DFT results

formula & space group & system & method & remark & E$_{surf}$ [J/m²] \\
\hline
Pt$_{3}$Zn$_{2}$ (10$\bar{1}$1) & R$\bar{3}$m, #166 & 9.7 Å thick film & BEEF-vdW & doubtful: it includes the strain energy of another functional's geometry & 1.51 \\
LaPtBi (11$\bar{2}$0) & P6$_{3}$mc, #186 & 4.7 Å thick film & GGA-PBEsol & - & 0.86 \\
Sc$_{2}$InN$_{3}$ (010) & Pmmn, #59 & 9.1 Å thick film & HSE12 & doubtful: it includes the strain energy of another functional's geometry & 1.17 \\
CaZnGe & P63/mmc & (11-20) surface, 6.4 Å film & PET-OMat-S (machine-learned potential) & - & 1.00 \\
TaRh$_{2}$ (001) & Pnma, #62 & 16.5 Å thick film & HSE06 hybrid DFT & doubtful: it includes the strain energy of another functional's geometry & 2.46 \\
YPtAg (010) & Cmcm, #63 & 19.0 Å thick film & LDA (VWN) & doubtful: it includes the strain energy of another functional's geometry & 1.62 \\
KIrS2 & R-3m & (11-20) surface, 5.6 Å film & optB86b-vdW & doubtful: it includes the strain energy of another functional's geometry & 1.06 \\
PrTeCl (100) & P4/nmm, #129 & 4.4 Å thick film & PBEsol+U & doubtful: it includes the strain energy of another functional's geometry & 0.51 \\
Mg3Se2Te & Cc & (010) surface, 19.4 Å film & r2SCAN+rVV10 & doubtful: it includes the strain energy of another functional's geometry & 0.54 \\
La$_{2}$PdNiCu (110) & P2$_{1}$/m, #11 & 14.1 Å thick film & PET-OMat-S (machine-learned potential) & - & 0.97 \\
Ag2CuAl2 & R-3m & (10-11) surface, 9.9 Å film & r2SCAN meta-GGA & doubtful: the cells may differ in a second way, such as a distortion that only some of them made, so their differences needn't come from the stated change & 1.02 \\
MgRh4Zn3 & R-3m & (11-20) surface, 4.2 Å film & r2SCAN meta-GGA & - & 1.80 \\
Y$_{2}$NiGe$_{6}$ (010) & Amm2, #38 & 4.0 Å thick film & r2SCAN meta-GGA & - & 1.04 \\
Ti3MoC3N & R3m & (11-20) surface, 6.0 Å film & r2SCAN+SOC & doubtful: it includes the strain energy of another functional's geometry & 3.20 \\
Cu3Ge & Pm-3m & (311) surface, 5.5 Å film & GGA-PBEsol & - & 1.42 \\
barite-type TlO$_{4}$Cl (001) & - & 7.5 Å thick film & HSEsol+SOC & doubtful: it includes the strain energy of another functional's geometry & 0.08 \\
Mg2Sc2Ag3 & R-3m & (0001) surface, 14.2 Å film & HSE12s & doubtful: it includes the strain energy of another functional's geometry & 0.77 \\
Bi$_{2}$Te$_{2}$Se (010) & P2$_{1}$/m, #11 & 8.7 Å thick film & DFT-LDA & doubtful: it includes the strain energy of another functional's geometry & 0.46 \\
CdZnSSe & Pmn21 & (100) surface, 6.1 Å film & r2SCAN meta-GGA & - & 0.42 \\
Nb$_{4}$C$_{2}$SiGe (11$\bar{2}$0) & P$\bar{6}$m2, #187 & 6.4 Å thick film & HSE06 hybrid DFT & doubtful: it includes the strain energy of another functional's geometry & 2.57 \\
Sn$_{2}$HgBi$_{2}$ (100) & P$\bar{1}$, #2 & 8.8 Å thick film & GGA-PBEsol & - & 0.41 \\
BaAu$_{2}$GaAl (100) & I$\bar{4}$m2, #119 & 4.5 Å thick film & r2SCAN+D3(BJ)-ATM+SOC & - & 1.03 \\
V$_{8}$Sn (101) & I4/mmm, #139 & 11.5 Å thick film & GGA-PBEsol & - & 2.42 \\
CaAu$_{3}$Zn$_{3}$ (0001) & P6$_{3}$/m, #176 & 10.5 Å thick film & GGA-PBEsol & - & 0.96 \\
Hf4AuZnN2 & P-6m2 & (11-20) surface, 6.4 Å film & r2SCAN meta-GGA & - & 1.91 \\
HfTa$_{2}$Nb$_{2}$ (0001) & R$\bar{3}$m, #166 & 9.5 Å thick film & r2SCAN+SOC & doubtful: it includes the strain energy of another functional's geometry & 2.75 \\
Zr2TiGe2 & P4/mbm & (100) surface, 10.4 Å film & DFT-LDA & doubtful: it includes the strain energy of another functional's geometry & 2.47 \\
BaGa$_{3}$ (10$\bar{1}$1) & P6$_{3}$/mmc, #194 & 10.9 Å thick film & HSE06 hybrid DFT & doubtful: it includes the strain energy of another functional's geometry & 0.53 \\
La3Pd6Zn2Al & P-3m1 & (10-10) surface, 14.7 Å film & GGA-PBEsol & - & 0.98 \\
LaSeO$_{3}$F (010) & P$\bar{1}$, #2 & 13.4 Å thick film & r2SCAN meta-GGA & - & 0.58 \\
Ta$_{2}$Pd (010) & Fmmm, #69 & 12.8 Å thick film & rev-vdW-DF2 & doubtful: it includes the strain energy of another functional's geometry & 2.59 \\
MgPd$_{2}$ (100) & Pnma, #62 & 10.9 Å thick film & PET-OMAD-S (machine-learned potential) & - & 1.53 \\